DFT results

| crystal | symmetry | method | remark | ΔHf [eV per atom] |
|---|---|---|---|---|
| monoclinic AlGaNSb | Pc | PBE | - | -0.26 |
| trigonal CSi3O8 | P3m1 | MACE-MPA-0+D3(BJ) (machine-learned potential) | - | -2.34 |
| MnNBr | P-6m2 | PBE | not the ground state; doubtful: it includes the strain energy of another functional's geometry | -0.22 |
| orthorhombic barium indium niobate | Amm2 | AM05 | doubtful: it includes the strain energy of another functional's geometry | -2.73 |